Computed values

| Compound | Space group | System | Functional | Remark | Defect formation energy [eV] |
|---|---|---|---|---|---|
| Ni₃Cu₄ | I4/mmm | neutral Ni on the Cu site (NiCu) (site 1 of 2), 35-atom cell, Ni-rich | GGA-PBEsol | - | 0.10 |
| Mg8In | I4/mmm | neutral Mg vacancy (next to 2 In and 10 Mg), 27-atom cell, Mg-rich | MACE-MPA-0 (machine-learned potential) | - | 0.66 |
| In₅As₂Sb₃ | C2/m | neutral In self-interstitial (Inᵢ), 30-atom cell, from the pure elements | GGA-PBEsol | - | 0.75 |
| Y₃Cu₄Si₂ | C2/m | neutral Y-site vacancy (VY) (site 1 of 2), 27-atom cell, from the pure elements | r²SCAN | - | 4.15 |
| HfNi₄Al₃ | R3̄m | neutral Ni on the Hf site (NiHf), 32-atom cell, from the pure elements | r²SCAN+rVV10 | doubtful: it includes the strain energy of another functional's geometry | 1.30 |
| ZrSi₂C₃ | Pmm2 | neutral Zr self-interstitial (Zrᵢ), 24-atom cell, from the pure elements | LDA | doubtful: it includes the strain energy of another functional's geometry | 0.92 |
| V₄HfTiO₁₀ | Amm2 | neutral O-site vacancy (v_O) (next to 1 Hf and 2 V), 48-atom cell, from the pure elements | r²SCAN+D3(BJ) | - | 6.36 |
| Ga3AlP2Sb2 | C2 | neutral Al vacancy, 32-atom cell, from the pure elements | HSE | doubtful: it includes the strain energy of another functional's geometry | 3.77 |
| BaSr₃Pd | Pm3̄m | neutral O at an interstitial site (Oᵢ), 35-atom cell, from the pure elements | MACE-MPA-0 (machine-learned potential) | - | -4.86 |
| SrAg₂S₂ | I4₁/amd | neutral Ag-site vacancy (VAg), 30-atom cell, from the pure elements | HSE | doubtful: it includes the strain energy of another functional's geometry | 1.85 |
| HfSnS₂Te₂ | P3m1 | neutral Sn on the Hf site (SnHf), 24-atom cell, from the pure elements | HSE06+D3(BJ) | doubtful: it includes the strain energy of another functional's geometry | 3.47 |
| Ni2Se3 | R-3c | neutral Se interstitial, 30-atom cell, Ni-rich | HSE | doubtful: it includes the strain energy of another functional's geometry | 3.08 |
| Sc₂Ni₅Cu₅ | Pmmm | neutral Sc-site vacancy (VSc) (next to 10 Cu and 8 Ni), 24-atom cell, from the pure elements | GGA-PBEsol | - | 3.84 |
| TiAl3 | R-3m | neutral Ti vacancy, 36-atom cell, Ti-rich | TM | doubtful: it includes the strain energy of another functional's geometry | 2.74 |
| Ti₃Ir₂Ga₃ | P6̄2m | neutral Ti on the Ir site (TiIr), 24-atom cell, from the pure elements | SevenNet-l3i5 (machine-learned potential) | - | 1.07 |
| Mg₂IrInO₆ | R3 | neutral In on the Ir site (InIr), 40-atom cell, from the pure elements | r²SCAN | not the ground state | -1.95 |
| Mo₂V₂S₃Te₅ | P3m1 | neutral S-site vacancy (v_S) (site 2 of 3), 36-atom cell, from the pure elements | r²SCAN+rVV10 | - | 1.32 |
| ScPd₁₄Ag | P4/mmm | neutral Sc on the Pd site (ScPd) (site 3 of 5), 32-atom cell, from the pure elements | PET-OMAD-S (machine-learned potential) | - | -3.32 |
| Ge6SSe4Te | P1 | neutral Se vacancy (site 2 of 4), 24-atom cell, from the pure elements | LDA | doubtful: it includes the strain energy of another functional's geometry | 2.33 |
| Au4In4Bi3Sb | Cm | neutral In interstitial, 36-atom cell, from the pure elements | PET-OMat-S (machine-learned potential) | - | 0.78 |
| AlPS₂Se₂ | P222 | neutral S on the Se site (SSe), 24-atom cell, from the pure elements | LDA | doubtful: it includes the strain energy of another functional's geometry | -0.53 |
| HfZrTi₂N₄ | P4/mmm | neutral Hf-site vacancy (VHf), 32-atom cell, from the pure elements | SevenNet-0 (machine-learned potential) | - | 3.74 |
| CsKZnSn | Ama2 | neutral Zn-site vacancy (VZn), 32-atom cell, from the pure elements | r²SCAN+rVV10 | - | 0.83 |
| B3P2As | P3m1 | neutral B vacancy (next to 1 As and 3 P), 24-atom cell, from the pure elements | PBEsol+D3(BJ) | doubtful: it includes the strain energy of another functional's geometry | 3.34 |